Computed values

Compound  Symmetry  System  Method  Remark  Result
orthorhombic Ba4OP2  Cmce  electrons in the conduction band  r²SCAN+SOC  -  Seebeck coefficient at 300 K (doping 1e+18 per cm³) -419 μV/K; Seebeck coefficient at 300 K (doping 1e+19 per cm³) -227 μV/K; Seebeck coefficient at 300 K (doping 1e+20 per cm³) -75 μV/K; Seebeck coefficient at 300 K (doping 1e+21 per cm³) -30 μV/K
orthorhombic CaO3Sn  -  electrons in the conduction band  r²SCAN+SOC  -  Seebeck coefficient at 300 K (doping 1e+18 per cm³) -380 μV/K; Seebeck coefficient at 300 K (doping 1e+19 per cm³) -192 μV/K; Seebeck coefficient at 300 K (doping 1e+20 per cm³) -58 μV/K
stillwellite-type BO5PSr  -  electrons in the conduction band  r²SCAN+SOC  -  highest power factor over relaxation time (300 K) 2.9 ×10¹⁰ W/(m K² s); highest power factor over relaxation time (600 K) 8.0 ×10¹⁰ W/(m K² s); highest power factor over relaxation time (900 K) 14 ×10¹⁰ W/(m K² s)
hexagonal yttrium platinum silicide Y2PtSi3  P6/mmm  -  r2SCAN  without LO-TO splitting  highest zone-center phonon frequency 486 cm-1
Cd4TeS3  R3m  -  HSE06+SOC  -  undoped Seebeck coefficient with scattering by density of states (300 K) -586 μV/K; undoped Seebeck coefficient with scattering by density of states (600 K) -313 μV/K; undoped Seebeck coefficient with scattering by density of states (900 K) -225 μV/K
triclinic strontium yttrium chromium oxide Sr3YCr2O8  P1  -  r²SCAN+U and HSE06  signs depend on the cell's orientation  piezoelectric stress coefficient (e11) -0.62 C/m²; piezoelectric stress coefficient (e12) -0.14 C/m²; piezoelectric stress coefficient (e13) -0.22 C/m²; piezoelectric stress coefficient (e14) 0.02 C/m²; piezoelectric stress coefficient (e15) 0.28 C/m²; piezoelectric stress coefficient (e16) -0.02 C/m²
Hg2CdSe2S  Cmc21  electrons  r²SCAN+SOC  The undoped crystal's own electrons and holes change the coefficient by 10 μV/K or more up to 10¹⁸ per cm³ at 600 K and up to 10¹⁹ at 900 K, and the second set's often at heavier doping and lower temperature too. Those values hang on the gap, and on giving electrons and holes the same relaxation time. r2SCAN usually makes a gap too narrow. HSE06 gives these bands a gap of 0.54 eV  Seebeck coefficient at 900 K (doping 1e+18 per cm³) -98 μV/K; Seebeck coefficient at 900 K (doping 1e+19 per cm³) -104 μV/K
Tl2Ti(IO3)6  R-3  -  r2SCAN  -  highest phonon frequency 848 cm-1; mean phonon frequency 321 cm-1; Debye temperature of the mean phonon frequency 616 K; widest phonon gap 126 cm-1; zero point energy 59.8 meV/atom; isochoric specific heat at 298 K 0.352 J/(g K)
rhombohedral scandium aluminum vanadium oxide Sc2AlVO6  R3  -  r²SCAN+U  -  rms displacement along one axis at 0 K (Sc) 0.041 Å; rms displacement along one axis at 0 K (Al) 0.044 Å; rms displacement along one axis at 0 K (V) 0.037 Å; rms displacement along one axis at 0 K (O) 0.053 Å
NZP-type O12P3RbTi2  -  -  r2SCAN  -  strongest infrared line 970 cm-1; strongest infrared line's intensity 6212 km/mol; total infrared intensity 29589 km/mol; highest polar longitudinal frequency 1217 cm-1
orthorhombic cesium holmium zinc selenide CsHoZnSe3  Cmcm  -  r²SCAN and r²SCAN+rVV10  -  electronic permittivity 5.07; ionic permittivity 5.34; refractive index 2.25; birefringence 0.306; reflectance below the gap 0.148; electronic polarisability 24.1 Å³ per formula unit
InAl2N3  Cmc21  -  r2SCAN  signs depend on the cell's orientation  piezoelectric strain coefficient (d15) 4.2 pC/N; piezoelectric strain coefficient (d24) 3.7 pC/N; piezoelectric strain coefficient (d31) 2.7 pC/N; piezoelectric strain coefficient (d32) 2.6 pC/N; piezoelectric strain coefficient (d33) -6.0 pC/N
orthorhombic Na2O4SiZn  Pna2_1  -  r2SCAN  signs depend on the cell's orientation  second-harmonic coefficient (d31) 0.31 pm/V; second-harmonic coefficient (d32) -0.29 pm/V; second-harmonic coefficient (d33) 0.05 pm/V
orthorhombic neodymium cobalt silicide NdCoSi2  Cmcm  -  r2SCAN  -  superconducting gap without 4f moments 0.37 meV; gap spread without 4f moments 54 %; London penetration depth without 4f moments 57 nm; coherence length without 4f moments 190 nm; Sommerfeld coefficient with phonon enhancement 6.9 mJ/(K² mol of formula units); states of both spins at Fermi level 0.46 per eV per atom
monoclinic nickel platinum selenide NiPt2Se6  C2/m  -  r²SCAN+rVV10  -  vibrational free energy (50 K) 31 meV/atom; vibrational free energy (100 K) 28 meV/atom; vibrational free energy (200 K) 9 meV/atom; vibrational free energy (298 K) -20 meV/atom; vibrational free energy (600 K) -153 meV/atom; vibrational free energy (1000 K) -389 meV/atom
monoclinic Ba2CuO8P2  C2/m  -  r2SCAN  -  rms displacement at 298 K (Ba, a) 0.088 Å; rms displacement at 298 K (Ba, b) 0.093 Å; rms displacement at 298 K (Ba, c) 0.095 Å; rms displacement at 298 K (Cu, a) 0.087 Å; rms displacement at 298 K (Cu, b) 0.072 Å; rms displacement at 298 K (Cu, c) 0.099 Å